bismuth chromium oxide Bi6Cr2O15 (Ccc2), (010) slab, spin polarisation off / r²SCAN / surface energy 0.4 J/m²
wurtzite MgSe, (21-30) slab / r²SCAN / surface energy 0.5 J/m²
Ba2MnO4 (Pnma), (001) surface / r²SCAN / surface energy 0.5 J/m²
calcium arsenide Ca2As3 (P2/c), (10-2) slab / r²SCAN / surface energy 0.5 J/m²
calcium cobalt boride CaCoB (P4/nmm), (001) slab, spin polarisation off / r2SCAN+rVV10 / surface energy 0.7 J/m²
L12 Cu3Au, (221) slab / r²SCAN / surface energy 1.5 J/m²
K2NHS2O6 (C2/c), (110) slab / r²SCAN (remark: perhaps lowered by a distortion) / surface energy 0.3 J/m²
niobium iron phosphide Nb4FeP (P4/mcc), (101) slab / r²SCAN / surface energy 2.3 J/m²
Y2SiSe (Cmcm), (010) slab / r2SCAN+rVV10 / surface energy 0.6 J/m²
MgB4 (Pnma), (100) surface / r²SCAN / surface energy 1.9 J/m²
MnFeGe2 (P21), (101) surface / r²SCAN / surface energy 1.0 J/m²
Mn5O8 (C2/m), (201) surface / r2SCAN+U (remark: perhaps lowered by a distortion) / surface energy 1.1 J/m²
Zn2Si2AsP3 (C2), (101) slab / r²SCAN / surface energy 0.9 J/m²
spinel ZnIn2O4 (Fd-3m), (310) slab / r²SCAN (remark: may be polar) / surface energy 1.3 J/m²
holmium aluminum carbide Ho3AlC3 (Pnma), (100) slab / r²SCAN / surface energy 1.1 J/m²
yttrium selenide Y2Se3 (Fddd), (010) slab / r²SCAN / surface energy 0.5 J/m²
CuSbSe (Pmn21), (110) slab / r2SCAN+rVV10 / surface energy 0.4 J/m²
V2GeN (P63/mmc), (10-11) slab / r²SCAN / surface energy 1.6 J/m²
intermetallic HfFeAl (Cmcm), (100) slab / r²SCAN / surface energy 2.3 J/m²
Ti2NbZn (I4/mmm), (001) surface / r²SCAN / surface energy 1.9 J/m²
intermetallic FeAl (P4/mmm), (102) slab / r²SCAN / surface energy 2.1 J/m²
cesium rubidium gold arsenide Cs2RbAu3As2 (R-3m), (0001) slab / r2SCAN+rVV10 / surface energy 0.3 J/m²
cadmium beryllium oxide CdBeO2 (I-42d), (110) slab / r²SCAN / surface energy 1.1 J/m²
GaSbTe (Pnma), (001) slab / r2SCAN+rVV10 / surface energy 0.2 J/m²
zirconium tantalum nitride ZrTaN3 (Ibca), (111) slab / r²SCAN / surface energy 1.3 J/m²
LuNi4As2 (P42/mnm), (210) surface, no spin / r²SCAN / surface energy 1.6 J/m²
ZrSnO4 (P2/c), (110) surface / r²SCAN / surface energy 1.4 J/m²
YTaN2 (Pnma), (102) surface / r²SCAN / surface energy 2.1 J/m²
intermetallic Ir2Pb3 (R-3c), (11-23) slab / r²SCAN / surface energy 0.8 J/m²
intermetallic Ti5TaOs4 (R-3m), (11-20) slab / r²SCAN / surface energy 2.8 J/m²
manganese iron silicide Mn2FeSi (F-43m), (110) slab / r²SCAN / surface energy 2.1 J/m²
barium aluminum hydride BaAl2H8 (R-3m), (10-14) slab / r²SCAN / surface energy 0.2 J/m²